| Formula | Space group | Functional | Remark | Enthalpy of mixing ΔH<sub>mix</sub> from the C2 end members CdI<sub>3</sub> and CdCl<sub>3</sub> [meV/atom] |
|---|---|---|---|---|
| ordered CdI<sub>1.5</sub>Cl<sub>1.5</sub> | C2 | HSE06 | doubtful: the cell and its end members may not have kept one structure | -47.89 |